Computed values

1. Ni4AlB4 (space group Immm): DFT (r2SCAN) E_form -0.2 eV atom⁻¹
2. Ti2O3 (space group P-4m2): DFT-PBEsol E_form -3.0 eV atom⁻¹ [observed: Ti2O3 (α, R-3c): formation enthalpy = -3.15 eV/atom (298 K)]
3. triclinic Sr3Ru(CN)4 (space group P1, No. 1): r2SCAN+rVV10 E_form -0.6 eV atom⁻¹
4. orthorhombic SrPdCd2 (space group Cmcm, No. 63): DFT-PBEsol E_form -0.5 eV atom⁻¹
5. orthorhombic Al2SiCN2 (space group Imm2, No. 44): DFT (r2SCAN) E_form -1.1 eV atom⁻¹
6. monoclinic Na2S2O3 (space group Cm, No. 8): r2SCAN+rVV10 E_form -1.6 eV atom⁻¹ [observed: Na2S2O3 (monoclinic, P21/c): formation enthalpy = -1117 kJ/mol (298 K)]
7. orthorhombic ZnNH (space group Pca2_1, No. 29): rev-vdW-DF2 E_form -0.1 eV atom⁻¹
8. monoclinic AgWO3(OH)·H2O (space group P2_1, No. 4): r2SCAN+rVV10 E_form -1.4 eV atom⁻¹
9. rhombohedral MgHf4C3 (space group R-3m, No. 166): DFT (r2SCAN) E_form -0.8 eV atom⁻¹
10. orthorhombic GaSiP3 (space group Pnma, No. 62): DFT (r2SCAN) E_form -0.2 eV atom⁻¹
11. hexagonal ZrNiAl (space group P-62m, No. 189): r2SCAN+rVV10 E_form -0.7 eV atom⁻¹
12. Zr5Ti9S28 (space group P2/m): r2SCAN+rVV10 E_form -1.6 eV atom⁻¹
13. orthorhombic KCuS (space group Cmcm, No. 63): DFT (r2SCAN) E_form -0.8 eV atom⁻¹
14. hexagonal Th2ZrH6 (space group P-62m, No. 189): DFT (r2SCAN) E_form -0.4 eV atom⁻¹
15. LiMg2In3 (space group Pmma): DFT (r2SCAN) E_form -0.2 eV atom⁻¹
16. RePdP6 (space group C2/m): DFT (r2SCAN) E_form -0.3 eV atom⁻¹
17. CuBe4 (space group P-3m1): DFT (r2SCAN) E_form 0.1 eV atom⁻¹
18. rock-salt MnN (space group Fm-3m): DFT (r2SCAN) E_form -0.6 eV atom⁻¹
19. rhombohedral YHI (space group R-3m, No. 166): r2SCAN+rVV10 E_form -1.2 eV atom⁻¹
20. orthorhombic KNaTeS2 (space group Cmc2_1, No. 36): DFT (r2SCAN) E_form -0.9 eV atom⁻¹
21. tetragonal Y2ThSbO4 (space group P4/mmm, No. 123): r2SCAN+rVV10 E_form -3.5 eV atom⁻¹
22. orthorhombic NaSn (space group Cmcm, No. 63): DFT (r2SCAN) E_form -0.2 eV atom⁻¹ [observed: NaSn (I41/acd): formation enthalpy = -12 kcal/mol, or -0.26 eV/atom (298 K)]
23. full-Heusler LiRh2Si: DFT (r2SCAN) E_form -0.9 eV atom⁻¹
24. tetragonal TlHgTaS4 (space group I-4, No. 82): DFT-PBE E_form -0.6 eV atom⁻¹